Computed values

formula	symmetry	system	theory	remark	result
4H-SiC	P6_3mc	Mg at the Si position paired with Sc at the Si position (Mg(Si)–Sc(Si)), 4H polytype, charge -1, Cs symmetry, local vibrational mode: the 3rd highest of 3, mostly of atoms other than the defect's Mg, in a phonon gap	PBEsol at r²SCAN's lattice	its lab check passed, but had no case like this; the ground state's spin is unsure	harmonic vibrational wavenumber 658 cm⁻¹
gaseous InH(OH)	-	name: hydrido(hydroxo)indium	G0W0@ωB97X-D3(BJ)//ωB97X-D3(BJ)	not checked against measurements	BE of occupied level 1 (levels counted from the highest, degeneracies grouped) 8.1 eV; BE of occupied level 2 (levels counted from the highest, degeneracies grouped) 10.8 eV; BE of occupied level 3 (levels counted from the highest, degeneracies grouped) 10.9 eV; BE of occupied level 4 (levels counted from the highest, degeneracies grouped) 11.6 eV; BE of occupied level 5 (levels counted from the highest, degeneracies grouped) 12.5 eV; BE of occupied level 6 (levels counted from the highest, degeneracies grouped) 13.3 eV
aqueous cleavage of the Zn-O bond of Zn(OH)(H2O)2-OZn(OH)(H2O)2 (a cluster model of an oxide of In, Ga, Zn or Sn, such as IGZO or ITO) by Cl⁻	-	3 further explicit waters, etchant at 1 mol/L, a path on which the metal first binds the new group	PBE0-D3(BJ)/SMD//B3LYP-D4	this method missed its lab check; the metal has fewer neighbors than in many solids, so may react far more easily than its film; the metal may hold too few waters; ωB97M-V's barriers on metals are below measured ones; forms with a further bridge, which can be much lower, were left out	effective activation Gibbs energy at 25 °C (maximum rise above the lowest preceding minimum, reactants included) 49.5 kJ/mol; log₁₀(k_TST/s⁻¹) per bond (25 °C, [etchant] = 1 M) 4.1
MoCl4* + H* → MoCl3* + HCl* on Si-terminated Mo5Si3(110)	-	-	harmonic transition-state theory on RPBE//rev-vdW-DF2	the barrier may be far too high, as the path may not begin at the reactant's lowest pose; the path may not begin at the reactant's pose; only an estimate, as no saddle converged; further bonds break past the saddle	log10 k_b (s⁻¹ per site, unit coverages) at 300 °C -5.4
gas-phase dissociative electron attachment e⁻ + AsMe2(SiMe3) → AsMe2⁻ + SiMe3	-	-	B2GP-PLYP-D3(BJ)//ωB97X-D3(BJ)	not checked against measurements	E_th (thermochemical, 0 K) 2.23 eV
lanthanum-doped Hf0.5Zr0.5O2, antipolar orthorhombic phase (Pbca), 12.5% of cation sites doped, 3.12% of oxygen sites vacant as compensation	-	clamped to the polar phase's (111) plane at +2% biaxial strain, in its own lowest orientation, one quasi-random Hf14Zr14La4O62 cell	HSE06 on r²SCAN+rVV10 geometries	not checked against measurements; the polar phase is strongly distorted	E_HOMO − E_HOMO(polar Pca2_1 film), anion-aligned -0.05 eV; anion-aligned conduction band edge, with the polar Pca21 film's conduction band edge as zero -0.11 eV
a-In2O3	-	O atom (bonded to 4 In at 2.12 to 2.35 Å), defect-free, quenched sample 6	r2SCAN meta-GGA	such values missed their lab check; a learned potential made the glass; the sign means little, as η is near 1	¹⁷O quadrupolar coupling constant C_Q -1.50 MHz; quadrupole asymmetry parameter η 0.93
SiH2I2 on PtSi(011) (axes b < a < c), Si termination, precovered with 6.3 I per nm²	-	1.58 nm² cell	rev-vdW-DF2	the surface itself rearranges	I-Si bond length of the adsorbed species 2.46 Å; maximum Si-H bond length within the adsorbate 1.49 Å
Hf(NMe2)4 adsorbed on bare Ge(111), with adatoms and rest atoms (2×2)	-	coverage 0.60 per nm², intact	r²SCAN+rVV10	-	adsorbate charge state from Bader charge analysis (net charge, electron gain negative) 0.14 e; vacuum level shift ΔE_vac due to adsorption -1.20 eV
a-In–Ga–Zn–O with cation ratio In:Ga:Zn = 1:3:2	-	O atom (of a hydroxyl; neighbours Ga at 1.91 Å (which has 4 O), Zn at 2.02 Å (4 O), In at 2.53 Å (5 O); H at 0.975 Å; 0.98 Å from the defect) at interstitial H (charge +1; as a hydroxyl; nearest metals Ga at 2.4 Å, Zn at 2.5 Å, Ga at 2.9 Å, In at 3.0 Å and In at 3.0 Å), 1 eV broadening, energy scale calibrated to ZnO's measured peak	LAK with a full core hole on r²SCAN geometries	such values missed their lab check; a learned potential made the glass	O K-edge XANES onset energy at σ = 0.25 Mb 534.20 eV; spectral centroid E_c of the oxygen K-edge absorption in the range 528 to 548 eV 539.19 eV; energy position E_max of the only O K-edge XAS maximum 536.9 eV
a bilayer of ZrSSe (Se-Zr-S from the bottom) on PtSe2 with its upper layer shifted 5/12 of the cell's long diagonal from AbC CbA stacking	-	sites lettered from the bottom, anions in capitals, strained to a common lattice, AbC AcB is at 1/3	r²SCAN+rVV10	not checked against measurements	ΔE vs. AbC AcB stacking 6.37 meV per unit cell; interlayer separation measured between the facing planes of atoms 3.199 Å; electrostatic potential of the top vacuum region relative to the bottom one 112.1 mV
gas-phase abstraction Sc(Me-amd)3 + CH3 → Sc(CH3NC(CH3)NCH2)(Me-amd)2 + CH4	-	Me-amd: N,N'-dimethylacetamidinate	transition-state theory with Eckart tunneling on ωB97M-V//ωB97X-D3(BJ)	not checked against measurements	common logarithm of the high-pressure limiting rate coefficient in cm³ molecule⁻¹ s⁻¹ at 100 °C -16.8; common logarithm of the high-pressure limiting rate coefficient in cm³ molecule⁻¹ s⁻¹ at 200 °C -16.1; common logarithm of the high-pressure limiting rate coefficient in cm³ molecule⁻¹ s⁻¹ at 300 °C -15.6; common logarithm of the high-pressure limiting rate coefficient in cm³ molecule⁻¹ s⁻¹ at 400 °C -15.2